Calculated properties

Cu₃La₂Sn₄Zn (P4̄m2), +1.5% isotropic strain within the (001) plane | mBEEF | density of states within about 0.2 eV of the Fermi level: 0.273 states/eV per atom
Ni₂Pd₅Sb (I4/mmm) | OFR2 | net moment: 0.19 μB/atom
ZnAl2Se4 (R-3m) | r2SCAN+D3(BJ) | energy of formation: -0.88 eV/atom
HgZnSe2 (Cm), -1.5% uniaxial strain along [11-20] | HSE06 | calculated band gap: 0.70 eV
CoV (Pm3̄m), uniaxially strained by +1% along [110] | MEAM (force field) | energy relative to the unstrained cell: 0.794 meV/atom | uniaxial stress, positive in tension: 2.236 GPa
Ag₃RuSc₄ (P4/mmm) | PBEsol | energy of formation: -0.39 eV/atom
GaTi₆Zn (Pm3̄), +4.5% isotropic strain within the (001) plane | LDA (VWN) | density of states within about 0.2 eV of the Fermi level: 1.093 states/eV per atom
Al₃As₃BSb (P3m1) | PET-OMat-S (machine-learned potential) | bulk modulus: 67 GPa
GeLi₂RaSe₄ (I4̄2m), uniaxially strained by -2.4% along [100] | SOGGA | mean electron mass: 0.37 m_e
CaS₃Sn₂ (P3̄m1) | OFR2 | hole mass (harmonic mean over directions): 0.198 m_e
ε-Fe | PBEsol+DMFT | largest lasting moment of a d shell in the paramagnet: 0.316 μB | largest instantaneous moment of a d shell: 1.855 μB | mass enhancement of the quasiparticles: 1.537
Ag₅V (P2/m) | r²SCAN | shortest distance from V to its first shell of neighbours: 2.871 Å | longest distance from V to its first shell of neighbours: 2.909 Å
NiRhTaZn (I4̄m2) | OFR2 (remark: doubtful: it includes the strain energy of another functional's geometry) | energy of formation: -0.41 eV/atom
Au₂GaNiSc₄ (R3̄m) | r²SCAN | density: 7.934 g/cm³ | mean distance to the nearest neighbour: 2.814 Å | lattice constant a: 4.712 Å | lattice constant c: 22.93 Å | mean distance from the Ni site to its 8 nearest neighbours: 2.827 Å
Fe₇Hf₂ (C2/m) | r²SCAN | density of states within about 0.2 eV of the Fermi level: 0.547 states/eV per atom | spin polarisation near the Fermi level: -15.61 % | largest spin moment on one atom: 2.644 μB
N (Immm), at 3 GPa | r2SCANh | onset of strong absorption (10 per μm): 9.036 eV | reflectance at 589 nm: 3.979 % | refractive index at 589 nm: 1.498 | extinction coefficient at 589 nm: 0.000 | refractive index at 193 nm: 1.624 | extinction coefficient at 193 nm: 0.000; vs measured: N2 (solid) at ambient pressure: refractive index 1.22 (4 K)
In2Ga2S5Se (C2) | PET-OMat-S+D3(BJ) (machine-learned potential) | lowest optical phonon at the zone centre (negative if imaginary): 51.14 cm⁻¹
HfVNi4 (Pmmn) | vdW-DF-cx | density of states within about 0.4 eV of the Fermi level: 0.735 states/eV per atom
CoGdGe₃ (I4mm) | PBEsol | elastic constant C13: 71.80 GPa | elastic constant C33: 185.4 GPa | elastic constant C44: 48.92 GPa | largest spin moment on one atom: 6.920 μB | Poisson's ratio (Hill average): 0.285 | longitudinal speed of sound in a polycrystal: 4.688 km/s
Pt₂SnU (P6₃/mmc), +1.6% isotropic strain within the (0001) plane | r²SCAN (remark: doubtful: the cell isn't fully relaxed) | volume: 22.2 Å³/atom
SbS (P63mc) | LDA | volume: 27.2 Å³/atom
MgS₄Ta₂ (Imm2), under an applied pressure of 4 GPa | HSE06 | longest distance from Mg to its first shell of neighbours: 2.569 Å | change in volume: -3.570 %
Ba₃GeS₄ (P4/mmm), with the lattice vectors of Ba₃SnS₄ | r²SCAN | mean electron mass: 0.29 m_e
C10H4Cl2N4Se4 (P21/c) | rVV10 | mean electron mass: 0.74 m_e
AuPd₂V (R3̄m) | LAK | density of states within about 0.2 eV of the Fermi level: 0.855 states/eV per atom | mean Fermi velocity: 4.299 10⁵ m/s
Mo₃NbTa₂ (I4/mmm), -2.25% isotropic strain within the (001) plane | r²SCAN | calculated band gap: 0.00 eV
AlB₂LuO₆ (R3̄) | MGGAC | calculated band gap: 6.74 eV
HfTa₃Zr₄ (Cmmm) | MS-PBEl (remark: doubtful: it includes the strain energy of another functional's geometry) | energy of formation: 0.18 eV/atom
rhombohedral Sb₂Te₃, +3.38% shear, axes [11̄00] and [0001] | r2SCANh | calculated band gap: 0.49 eV; vs measured: unstrained Sb2Te3 (rhombohedral, R-3m): band gap 0.3 eV
BaNi₂Sb₂ (I4/mmm) | HSE06 (remark: doubtful: it includes the strain energy of another functional's geometry) | energy of formation: -0.62 eV/atom
TaPt4S7Se3 (P3m1) | LDA | density of states within about 0.4 eV of the Fermi level: 0.230 states/eV per atom
CH₃N₃O₂Se (P1̄), under an applied pressure of 2 GPa | rVV10 | lowest optical phonon at the zone centre (negative if imaginary): 53.81 cm⁻¹